At the HSE06 + SOC level, mobile electrons in ZnInGaO4 (R3m, No. 160) shows a Seebeck coefficient (1e+18 cm⁻³ doping, 300 K) of -316 uV/K, a Seebeck coefficient (1e+19 cm⁻³ doping, 300 K) of -138 uV/K and a Seebeck coefficient (1e+20 cm⁻³ doping, 300 K) of -36 uV/K.
According to HSE06 + SOC, mobile electrons in Li3TaO4 (P2/c, No. 13) has a Seebeck coefficient (1e+18 cm⁻³ doping, 300 K) of -586 uV/K, a Seebeck coefficient (1e+19 cm⁻³ doping, 300 K) of -391 uV/K, a Seebeck coefficient (1e+20 cm⁻³ doping, 300 K) of -218 uV/K and a Seebeck coefficient (1e+21 cm⁻³ doping, 300 K) of -98 uV/K.
At the HSE06 + SOC level, holes in (NH4)2NaAlF6 (Fm-3m) (remark: The holes are so heavy that they may hop rather than move in bands, which the calculation assumes) shows a Seebeck coefficient (1e+18 cm⁻³ doping, 300 K) of 841 uV/K, a Seebeck coefficient (1e+19 cm⁻³ doping, 300 K) of 642 uV/K, a Seebeck coefficient (1e+20 cm⁻³ doping, 300 K) of 444 uV/K and a Seebeck coefficient (1e+21 cm⁻³ doping, 300 K) of 246 uV/K.
At the HSE06 + SOC level, electrons in KB5O6(OH)4·2H2O (Aea2) shows a Seebeck coefficient (1e+18 cm⁻³ doping, 300 K) of -427 uV/K, a Seebeck coefficient (1e+19 cm⁻³ doping, 300 K) of -234 uV/K and a Seebeck coefficient (1e+20 cm⁻³ doping, 300 K) of -79 uV/K.
According to HSE06 + SOC, free holes in Ba2La2O5 (Pnma, No. 62) has a Seebeck coefficient (1e+18 cm⁻³ doping, 300 K) of 638 uV/K, a Seebeck coefficient (1e+19 cm⁻³ doping, 300 K) of 442 uV/K, a Seebeck coefficient (1e+20 cm⁻³ doping, 300 K) of 259 uV/K and a Seebeck coefficient (1e+21 cm⁻³ doping, 300 K) of 122 uV/K.
According to HSE06 + SOC, mobile electrons in rock-salt ScSb has a Seebeck coefficient (1e+18 cm⁻³ doping, 300 K) of -6 uV/K, a Seebeck coefficient (1e+19 cm⁻³ doping, 300 K) of -6 uV/K, a Seebeck coefficient (1e+20 cm⁻³ doping, 300 K) of -6 uV/K and a Seebeck coefficient (1e+21 cm⁻³ doping, 300 K) of -7 uV/K.
At the HSE06 + SOC level, mobile electrons in pyrargyrite (Ag3SbS3) shows a Seebeck coefficient (1e+18 cm⁻³ doping, 300 K) of -488 uV/K, a Seebeck coefficient (1e+19 cm⁻³ doping, 300 K) of -294 uV/K, a Seebeck coefficient (1e+20 cm⁻³ doping, 300 K) of -130 uV/K and a Seebeck coefficient (1e+21 cm⁻³ doping, 300 K) of -39 uV/K.
At the HSE06 + SOC level, free holes in Ba3InRhO6 (R-3c, No. 167) shows a Seebeck coefficient (1e+18 cm⁻³ doping, 300 K) of 739 uV/K, a Seebeck coefficient (1e+19 cm⁻³ doping, 300 K) of 541 uV/K, a Seebeck coefficient (1e+20 cm⁻³ doping, 300 K) of 342 uV/K and a Seebeck coefficient (1e+21 cm⁻³ doping, 300 K) of 144 uV/K.
At the r2SCAN + SOC level, free holes in ordered CuAlTe0.5S1.5 (C2, No. 5) shows a Seebeck coefficient (1e+18 cm⁻³ doping, 300 K) of 519 uV/K, a Seebeck coefficient (1e+19 cm⁻³ doping, 300 K) of 326 uV/K, a Seebeck coefficient (1e+20 cm⁻³ doping, 300 K) of 173 uV/K and a Seebeck coefficient (1e+21 cm⁻³ doping, 300 K) of 105 uV/K.
At the r2SCAN + SOC level, mobile electrons in WOCl4 (I4, No. 79) shows a Seebeck coefficient (1e+18 cm⁻³ doping, 300 K) of -628 uV/K, a Seebeck coefficient (1e+19 cm⁻³ doping, 300 K) of -430 uV/K, a Seebeck coefficient (1e+20 cm⁻³ doping, 300 K) of -238 uV/K and a Seebeck coefficient (1e+21 cm⁻³ doping, 300 K) of -87 uV/K.
At the r2SCAN + SOC level, free holes in CaAl2O4 (P2_1/m, No. 11) shows a Seebeck coefficient (1e+18 cm⁻³ doping, 300 K) of 595 uV/K, a Seebeck coefficient (1e+19 cm⁻³ doping, 300 K) of 397 uV/K, a Seebeck coefficient (1e+20 cm⁻³ doping, 300 K) of 200 uV/K and a Seebeck coefficient (1e+21 cm⁻³ doping, 300 K) of 48 uV/K.
At the HSE06 + SOC level, mobile electrons in LiN3·H2O (P6_3/mcm, No. 193) shows a Seebeck coefficient (1e+18 cm⁻³ doping, 300 K) of -546 uV/K, a Seebeck coefficient (1e+19 cm⁻³ doping, 300 K) of -350 uV/K, a Seebeck coefficient (1e+20 cm⁻³ doping, 300 K) of -170 uV/K and a Seebeck coefficient (1e+21 cm⁻³ doping, 300 K) of -51 uV/K.
At the r2SCAN + SOC level, electrons in TbAuGe (P63mc) (remark: The undoped crystal's own electrons and holes change the coefficient by 10 μV/K or more up to 10²¹ per cm³ at 300 K, up to 10²¹ at 600 K and up to 10²¹ at 900 K, and the second set's often at heavier doping and lower temperature too. Those values hang on the overlap, and on giving electrons and holes the same relaxation time. r2SCAN can close a real gap. In the DFT code and without spin-orbit coupling, HSE06 gives these bands no gap) shows a Seebeck coefficient (1e+18 cm⁻³ doping, 300 K) of -32 uV/K, a Seebeck coefficient (1e+19 cm⁻³ doping, 300 K) of -34 uV/K, a Seebeck coefficient (1e+20 cm⁻³ doping, 300 K) of -45 uV/K and a Seebeck coefficient (1e+21 cm⁻³ doping, 300 K) of -64 uV/K.
At the HSE06 + SOC level, holes in Cu2GaAlSe2S2 (C2) shows a Seebeck coefficient (1e+18 cm⁻³ doping, 300 K) of 524 uV/K, a Seebeck coefficient (1e+19 cm⁻³ doping, 300 K) of 332 uV/K, a Seebeck coefficient (1e+20 cm⁻³ doping, 300 K) of 174 uV/K and a Seebeck coefficient (1e+21 cm⁻³ doping, 300 K) of 77 uV/K.
According to r2SCAN + SOC, electrons in CdSe2O5 (C2/c) has a Seebeck coefficient (1e+18 cm⁻³ doping, 300 K) of -565 uV/K, a Seebeck coefficient (1e+19 cm⁻³ doping, 300 K) of -368 uV/K, a Seebeck coefficient (1e+20 cm⁻³ doping, 300 K) of -180 uV/K and a Seebeck coefficient (1e+21 cm⁻³ doping, 300 K) of -57 uV/K.
According to HSE06 + SOC, holes in Sn2TeSe6 (C2/m) has a Seebeck coefficient (1e+18 cm⁻³ doping, 300 K) of 500 uV/K, a Seebeck coefficient (1e+19 cm⁻³ doping, 300 K) of 305 uV/K, a Seebeck coefficient (1e+20 cm⁻³ doping, 300 K) of 133 uV/K and a Seebeck coefficient (1e+21 cm⁻³ doping, 300 K) of 32 uV/K.